First-principles data

formula & symmetry & system & experiment & method & remark & m$_e$* [m₀] \\
\hline
orthorhombic SrZrO$_3$ & Pnma & +1.5% uniaxial strain along [010] & - & rev-vdW-DF2 & - & 0.63 \\
RbKH4N2 & Pm & - & - & GGA-PBEsol & - & 0.40 \\
TiSnS4 & P3m1 & - & - & DFT-LDA & doubtful: the gap is so narrow that the bands may be inverted & 0.72 \\
Al1 In1 N3 Sc1 & Imm2 & +0.8% uniaxial strain along [001] & - & AM05 & - & 0.50 \\
GaSe & - & sheet & - & GGA-PBEsol & - & 0.15 \\
ordered Ga$_{0.25}$Al$_{0.75}$As$_{0.75}$Sb$_{0.25}$ & Cm & +4.5% shear strain between [001] and [010] & - & PBE+D3(BJ) & - & 0.31 \\
Al2 In5 N7 & C2 & - & - & GGA-PBEsol & - & 0.08 \\
O5 Ta2 & Cmmm & +4.5% shear strain between [010] and [100] & - & DFT-LDA & doubtful & 0.48 \\
stishovite (SiO$_2$) & - & - & SiO2 (amorphous): electron mass = 0.5 m_e (film, tunnelling effective mass, thermally grown thin oxide, Fowler-Nordheim tunnelling) & revTPSS & - & 0.41 \\
ordered MgS$_{0.2}$Te$_{0.8}$ & R3m & - & - & DFT-LDA & - & 0.23 \\
Bi1 Na1 O6 Ti2 & I-42m & - & - & r²SCAN & doubtful & 0.96 \\
C6 Si5 Zr1 & P3m1 & - & - & GGA-PBEsol & - & 0.30 \\
Sr4RhTaO8 & C2/m & - & - & r²SCAN & doubtful & 0.38 \\
hexagonal CdS & - & +2.4% biaxial strain in the (11-20) plane, other dimensions held & unstrained CdS (P63mc): electron mass = 0.2 m_e (0 K) & GGA-PBEsol & - & 0.11 \\
Cl8 Sb1 Ta1 & Cmmm & - & - & PBE+D3(BJ) & - & 0.56 \\
Bi1 Sb3 Te6 & - & 2D slab & - & PBEsol+D3(BJ) & - & 0.09 \\